Calculated properties

two-atom system of uncharged Al and Cs in free space, lowest electronic state found, classical scattering by the repulsive part of the potential, by centre-of-mass energy | scalar-relativistic CCSD(T) (remark: not checked against measurements) | momentum-transfer cross section (at 100 eV): 4.60 Å² | momentum-transfer cross section (at 300 eV): 2.54 Å²
two-atom system of uncharged Tc and Ag in free space, lowest electronic state found, classical scattering by the repulsive part of the potential, by centre-of-mass energy | scalar-relativistic CCSD(T) (remark: not checked against measurements; less sure, as one determinant describes the pair poorly) | momentum-transfer cross section (at 100 eV): 4.86 Å² | momentum-transfer cross section (at 300 eV): 3.12 Å² | momentum-transfer cross section (at 1000 eV): 1.82 Å² | momentum-transfer cross section (at 3000 eV): 0.995 Å²